Q: What does rev-vdW-DF2 give for an ordered monolayer of the alkene C6H12 (C-H* + R-CH=CH2 → C-CH2CH2R*, R = butyl) on diamond(111) with complete H termination of the top C atoms, one H each (surface density 3.65 molecules per nm², 1 in each cell) (remark: not checked against measurements)?
A: The reaction energy per molecule (from the uncoated surface and the gas, negative if favourable) is -0.60 eV and the reaction energy per area (from the uncoated surface and the gas, negative if favourable) is -2.2 eV/nm².

Q: What does HSE06 on r2SCAN+rVV10 geometries give for AlN, layered hexagonal, buckling suppressed by constraint, cation-site dopants Li (16.7%) and P (16.7%) (0 GPa, Al₃₂Li₈P₈N₄₈ quasirandom supercell, single configuration) (remark: not checked against measurements)?
A: The energy relative to the wurtzite phase is 207.8 meV per formula unit.

Q: What does r2SCAN+rVV10 give for a Nb atom (in Cl3Nb; bonded to 3 Cl, and to 2 O of the surface) of the adsorbed product of the step O-H* + O-NbCl4* → (O)2NbCl3* + HCl (earlier: NbCl5 binds at O-H and loses Cl as HCl) on a-SiO₂ (4.1 OH/nm²) (0.69 nm⁻² coverage) (remark: one small patch, and a learned potential made the glass; the surface is metastable, as it has a lower form; the product may have lower forms)?
A: The shortest bond length Nb-Cl is 2.26 Å, the longest bond length Nb-Cl is 2.37 Å, the shortest bond length Nb-O (to the surface) is 1.84 Å, the longest bond length Nb-O (to the surface) is 1.89 Å and the height above the adsorbate-free surface's top heavy atom is 1.0 Å.

Q: What does optB88-vdW//rev-vdW-DF2 give for the transfer of one hydrogen atom from CH₃OH* to the surface, leaving CH₃O*, on Rh(211) initially covered with 1.7 EtCp groups/nm² (1.78 nm² of surface per periodic cell) (remark: not checked against measurements)?
A: The reaction energy (each species adsorbed separately) is -0.48 eV.

Task: estimate the RPBE//rev-vdW-DF2 result for the elementary step NH₃* → NH₂* + H* on (CH₃)₃CN-covered Mo(321) with 3.0 preadsorbed (CH₃)₃CN per nm² (1.67 nm² of surface per periodic cell) (remark: not checked against measurements; the layer rearranges into a lower form than its reference; the layer has a lower arrangement that the search missed; the search may have missed a lower arrangement of the layer).
Answer: reaction energy (each species adsorbed separately) -1.35 eV

Task: estimate the B3LYP-D4/C-PCM result for the aqueous cleavage of the In-P bond of In(OH)2(H2O)-PH2 (a cluster model of InP) by water (3 further explicit waters, in pure water, hydrolysis) (remark: this method missed its lab check; the metal has fewer neighbors than in many solids, so may react far more easily than its film; the metal may hold too few waters; ωB97M-V's barriers on metals are below measured ones).
Answer: Gibbs energy rise at 25 °C (between the two points that set ωB97M-V's barrier) 80.3 kJ/mol

Task: estimate the LAK with a full core hole on r2SCAN geometries result for an O atom (neighbours Ga at 1.79 Å (which has 4 O), Zn at 1.92 Å (4 O), Zn at 1.93 Å (4 O)) in amorphous Ga-Zn-O with Ga:Zn = 1:5 (pristine, quenched model 2, 1 eV broadening, energies calibrated against the measured ZnO peak) (remark: not checked against measurements; a learned potential made the glass).
Answer: peak cross-section of the O K-edge absorption (1st of 2 peaks) 1.05 Mb and peak cross-section of the O K-edge absorption (2nd of 2 peaks) 0.43 Mb

Task: estimate the dielectric-dependent range-separated hybrid r2SCAN result for Hf_Se defect in a free-standing 2H-MoSe₂ monolayer (remark: the defect holds the carrier little better than the perfect sheet does; such values missed their lab check).
Answer: transition level above valence band (0/-1) 2.44 eV, transition level below conduction band (0/-1) 0.00 eV and transition level relative to the vacuum level (0/-1) -3.55 eV

Task: estimate the hybrid DFT (HSE06) result for Be on In's site next to S on P's site in zinc-blende InP in F-43m (in its lowest form at each charge).
Answer: change in formation energy at a hydrostatic volume change of -1.5% (charge 0) -160 meV, change in formation energy at a hydrostatic volume change of +1.5% (charge 0) 150 meV, change in formation energy at -2% biaxial strain in the (001) plane in the most favourable orientation (charge 0) -201 meV, change in formation energy at +2% biaxial strain in the (001) plane in the most favourable orientation (charge 0) 182 meV, change in formation energy at -1% strain under uniaxial stress along [110] in the most favourable orientation (charge 0) -52 meV and change in formation energy at +1% strain under uniaxial stress along [110] in the most favourable orientation (charge 0) 42 meV

Q: What does HSE06 on r2SCAN geometries give for an O atom (bonded to 3 Ga; 2.71 Å from the defect) at an O vacancy holding two H (charge +2; as one H on metal and a hydroxyl; the missing O was bonded to 2 Ga and 1 Zn; nearest metals Ga at 1.8 Å, Ga at 2.1 Å, Zn at 2.5 Å, Ga at 2.9 Å and Ga at 3.1 Å) in amorphous Ga-Zn-O with Ga:Zn = 5:1 (remark: such values missed their lab check; a learned potential made the glass)?
A: The quadrupole coupling C_Q of ¹⁷O is 6.00 MHz.

Q: What does r2SCAN + spin-orbit coupling give for Nb₃B₄ in #71 (remark: not checked against measurements)?
A: The ballistic conductance per area (across the (001) plane) is 0.616 ×10¹⁵ S/m², the ballistic conductance per area (across the (100) plane) is 0.809 ×10¹⁵ S/m², the ballistic conductance per area (across the (010) plane) is 0.714 ×10¹⁵ S/m², the ballistic conductance per area (across the (110) plane) is 0.726 ×10¹⁵ S/m², the ballistic conductance per area (across the (101) plane) is 0.801 ×10¹⁵ S/m² and the ballistic conductance per area (across the (011) plane) is 0.709 ×10¹⁵ S/m².

Task: estimate the LAK on r2SCAN geometries result for an O atom (bonded to 3 Ga; 2.75 Å from the defect) at interstitial H (charge -1; as H on metal; nearest metals Ga at 1.5 Å, Ga at 2.5 Å, Ga at 2.8 Å, Ga at 3.0 Å and Ga at 3.1 Å) in amorphous Ga-Zn-O with Ga:Zn = 2:1 (remark: such values missed their lab check; a learned potential made the glass; usually not the lowest form at this charge).
Answer: quadrupole coupling C_Q of ¹⁷O 4.53 MHz

Task: estimate the RPBE on r2SCAN geometries result for Be dissolved in TiSi in #62 (rich limits from the elemental reference phases or the onset of spontaneous vacancy formation, neglecting secondary compound phases) (remark: not checked against measurements).
Answer: equilibrium activation energy of diffusion as an interstitial, from its most stable site (Ti-rich) 4.75 eV and equilibrium activation energy of diffusion as an interstitial, from its most stable site (Si-rich) 3.27 eV

Q: What does harmonic transition-state theory on rev-vdW-DF2 give for the NH* + O* -> OH* + N* step on the Ir(100) slab (remark: this method missed its lab check on barriers)?
A: The log10 of the forward rate constant in s⁻¹ (200 °C, per site at unit coverages) is 8.6, the log10 of the forward rate constant in s⁻¹ (300 °C, per site at unit coverages) is 9.3, the log10 of the forward rate constant in s⁻¹ (400 °C, per site at unit coverages) is 9.8 and the log10 of the backward rate constant in s⁻¹ (300 °C, per site at unit coverages) is 11.0.

Q: What does HSE06 ΔSCF on r2SCAN+rVV10 geometries give for an N atom (in C7H11HfN; bonded to 2 C and Hf, and to Hf of the surface) of the adsorbed product of the step O-H* + O-Hf(C5H5)(NMe2)2* → (O)2Hf(C5H5)(NMe2)* + HNMe2 (earlier: HfCp(NMe2)3 binds at O-H and loses NMe2 as HNMe2) on hydroxylated (001) surface of monoclinic HfO₂ with 7.6 bridging OH groups per nm² (0.95 nm⁻² coverage) (remark: its lab check passed, but had no case like this; the product may have lower forms)?
A: The core-level N 1s binding energy (from the vacuum level of the adsorbate-free surface, calibrated to one measured line) is 403.09 eV.

Q: What does hybrid DFT (HSE06) give for a Si vacancy in zircon-type ZrSiO₄ (total magnetic moment 1 μB for q = -1 and 0 μB for q = -2, metastable configuration at q = -2) (remark: one charge is never the lowest (negative U); one vibration describes it poorly; such values missed their lab check)?
A: The Huang Rhys factor (charge -1, from the geometry of charge -2) is 84, the effective phonon energy (charge -1, along the -1/-2 configuration coordinate) is 23 meV, the Huang Rhys factor (charge -2, from the geometry of charge -1) is 52, the effective phonon energy (charge -2, along the -1/-2 configuration coordinate) is 29 meV, the emission width at 0 K (electron capture at charge -1) is 0.48 eV and the emission width at 0 K (hole capture at charge -2) is 0.53 eV.

Q: What does hybrid DFT (HSE06) give for substitutional F on the O site in amorphous In-Ga-O (In:Ga = 3:1) (4-fold O site, pre-defect In–O distances 2.15/2.16/2.17/2.21 Å) (remark: a learned potential made the glass; not checked against measurements; one site in one model)?
A: The Fermi level, counted upwards from the conduction band minimum, at which the ion takes two electrons and parts into a neutral O vacancy and a distant ion (charge +1) is 0.95 eV.

Task: estimate the PBEsol ΔSCF on r2SCAN+rVV10 geometries result for a surface Zr atom (bonded to 6 O, and to Cl of the adsorbate; 1.1 Å below the adsorbate-free surface's top heavy atom; one of 2 alike) beside intact adsorbed SiHCl3 on bare, unpassivated (-111) surface of the monoclinic polymorph of ZrO₂ (0.75 nm⁻² coverage) (remark: its lab check passed, but had no case like this; its calibration, in a metal, may not carry over; at best metastable, as a reacted form is lower; less sure for a transition metal in a compound).
Answer: core-level Zr 3d5/2 binding energy (from the vacuum level of the adsorbate-free surface, calibrated to one measured line) 186.50 eV

Task: estimate the r2SCAN+rVV10 result for vacancy-compensated Sc-doped Pca2₁ HfO₂, Sc on 6.25% of cation sites and vacancies on 1.56% of O sites (+1% biaxial strain relative to the polar phase's (111) plane, lowest-energy orientation for this phase, one Hf₃₀Sc₂O₆₃ SQS cell).
Answer: mean Bader charge of Sc 2.12 e, mean Bader charge of Hf 2.73 e and mean Bader charge of O -1.37 e

Task: estimate the B3LYP-D4/C-PCM result for the second transition state in the aqueous oxidation of the In-P bond of In(OH)₂(H₂O)-PH₂ (a cluster model of InP) by H₂O₂ (no further explicit waters, etchant at 1 mol/L, multistep oxidation; at this point: In-O forms and H transfer).
Answer: In-P distance (bond to the leaving group) 2.636 Å, magnitude of the imaginary frequency 892 cm-1, In-O distance (forming bond) 2.446 Å and angle between the forming bond and the bond to the leaving group 156 degrees

Q: What does RPBE//r2SCAN+rVV10 give for the reaction O-H* + Ga(NMe2)3 → O-Ga(NMe2)2* + HNMe2 (first ligand exchange) on OH-terminated β-Ga₂O₃(010) with 5.8 terminal OH/nm² plus 5.8 bridging OH/nm² (cell cross-section 1.37 nm² parallel to the surface) (remark: not checked against measurements; other bonds change too)?
A: The reaction energy (from the separated reactants to the adsorbed products, before desorption) is 0.82 eV.

Q: What does ωB97M-V/SMD//B3LYP-D4 give for F⁻-induced Sn–N scission under aqueous conditions in the SnF₃-NHSn(OH)₃ cluster model of an oxidized tin nitride surface (extra explicit waters: 3, etchant: 1 M, path: new group binds to the metal first) (remark: this method missed its lab check; a lower path may exist; the metal has fewer neighbors than in many solids, so may react far more easily than its film; the metal may hold too few waters; ωB97M-V's barriers on metals are below measured ones; forms with a further bridge, which can be much lower, were left out)?
A: The gas-phase electronic part of the Gibbs energy barrier at 25 °C is 130.8 kJ/mol, the continuum solvation part of the Gibbs energy barrier at 25 °C is -20.7 kJ/mol, the zero-point part of the Gibbs energy barrier at 25 °C is -3.4 kJ/mol, the thermal enthalpy part of the Gibbs energy barrier at 25 °C is 1.0 kJ/mol and the entropic (-TΔS) part of the Gibbs energy barrier at 25 °C is -2.2 kJ/mol.

Task: estimate the HSE06 ΔSCF on r2SCAN+rVV10 geometries result for a C atom (in C5H2F6O2; bonded to 3 F and C; one of 2 alike) of reacted hexafluoroacetylacetone (enol) (turned into C5H3F6O3 (with OH from the slab, on Ge)) on (2×1)-reconstructed Ge(100) surface with one Ge–OH and one Ge–H per dimer, all Ge–OH on the same side of the row (0.78 nm⁻² coverage) (remark: its lab check passed, but had no case like this; other products may be lower).
Answer: core-level C 1s binding energy (from the vacuum level of the adsorbate-free surface, calibrated to one measured line) 296.95 eV

Q: What does hybrid DFT (HSE06) give for a Cl interstitial defect in ordered Mg₀.₅Zn₀.₅Se in #115 (alloy with ordered site occupancies) (remark: the guest may have taken a host atom's site)?
A: The distance from the Cl atom to its nearest neighbour, Mg (charge +1) is 2.47 Å.

Task: estimate the LDA + Kubo-Greenwood on PBEsol geometries result for randomly placed Cu atoms on Si sites in NiSi2 in Fm-3m (2.9 per 100 lattice sites, or 4% of the Si sites, atoms at rest, averaged over directions) (remark: the extrapolation to zero broadening is over 20% unsure).
Answer: residual resistivity 14.7 μΩ cm and residual resistivity per defect concentration 5.1 μΩ cm per % of sites

Q: What does PW6B95-D3(BJ)//ωB97X-D3(BJ) give for the prereaction complex for gas-phase formation of Hf(CH₃O)₂Cl₂ and HCl from Hf(CH₃O)Cl₃ and CH₃OH by protonolysis (singlet state) (remark: not checked against measurements)?
A: The enthalpy at 298 K relative to the separated reactants is -77.1 kJ/mol.

Q: What does hybrid DFT (HSE06) give for an Os dopant on a Si site in β-Si₃N₄ (charge -1, spin 1/2, about Cs symmetry, nucleus: N with 2 Si at 1.66 to 1.68 Å and 1 Os at 2.01 Å, 2.01 Å from the atom with the most spin, mean of 2 alike)?
A: The principal ¹⁴N hyperfine value (smallest in size) is -1.00 MHz, the principal ¹⁴N hyperfine value (middle in size) is -2.44 MHz, the principal ¹⁴N hyperfine value (largest in size) is 8.08 MHz and the core-polarization part of the isotropic ¹⁴N hyperfine coupling is -2.29 MHz.

Task: estimate the DFT (r2SCAN) result for vacancy-mediated migration of Bi in TiC in #225 (on the C sublattice, in a pair with one C vacancy) (remark: not checked against measurements; activation energies built on it missed their lab check).
Answer: migration barrier (in all three dimensions) 3.18 eV and top of the highest hop in which the guest moves (above the lowest guest-vacancy pair) 1.79 eV

Q: What does DFT (r2SCAN) give for an O atom (bonded to 1 In and 3 Zn; 3.67 Å from the defect) at interstitial H (charge +1; as a hydroxyl; nearest metals Zn at 2.4 Å, Zn at 2.5 Å, Zn at 2.5 Å, In at 2.6 Å and Zn at 2.6 Å) in amorphous In-Zn-O with In:Zn = 1:2 (remark: not checked against measurements; a learned potential made the glass; without the cell's charged background, about 0.2 eV higher per unit of positive charge; with the core hole its sign may differ)?
A: The initial-state O 1s binding-energy shift (relative to its element's mean in the defect-free film) is -0.10 eV and the initial-state O 1s binding-energy shift (relative to the same atom without the defect) is 0.12 eV.

Q: What does r2SCAN ΔSCF on r2SCAN+rVV10 geometries give for a surface Ti atom (bonded to 3 N, and to O of the adsorbate; level with the adsorbate-free surface's top heavy atom; one of 6 alike) beside reacted RuO4 (split into Ru (on Ti) and 4 × O (on Ti)) on bare TiN(111), ending in Ti (coverage 1.08 per nm²) (remark: its lab check passed, but had no case like this; its calibration, in a metal, may not carry over; other products may be lower)?
A: The core-level Ti 2p3/2 binding energy (from the Fermi level, calibrated to one measured line) is 454.48 eV.

Task: estimate the DFT (r2SCAN) result for an In atom (bonded to 5 O; 2.40 Å from the defect) at an O vacancy (charge +2; the missing O was bonded to 3 In and 1 Zn; nearest metals In at 2.0 Å, Zn at 2.3 Å, In at 2.4 Å, In at 2.7 Å and In at 3.5 Å) in amorphous In-Zn-O with In:Zn = 1:3 (remark: such values missed their lab check, which had only other elements; a learned potential made the glass; includes a lasting rearrangement of the glass).
Answer: quadrupole coupling C_Q of ¹¹⁵In 258 MHz and field-gradient asymmetry η 0.54

Q: What does DFT (r2SCAN) give for vacancy-mediated migration of Sb in NbC in #225 (on the C sublattice, in a pair with one C vacancy) (remark: this method missed its lab check)?
A: The activation energy of diffusion at a fixed vacancy concentration is 3.21 eV.